Simulation summary

Formula & Symmetry & Case & Theory & Minimum optical phonon frequency ω_min at the Γ point (imaginary modes negative) [cm⁻¹] \\
\hline
monoclinic Hf2GeS4Se2 & Cm & -1.5% axial strain along [010] at fixed cross-section & rVV10 & -45.95 \\
tetragonal Nb8Mn & I4/mmm & - & SevenNet-0 (machine-learned potential) & 66.81 \\
NbRh2 & Cmcm & on the lattice of WRh2 & r²SCAN & 99.32 \\
InSb & - & under uniaxial strain of +3.6% in the [110] direction & GAM & 144.7 \\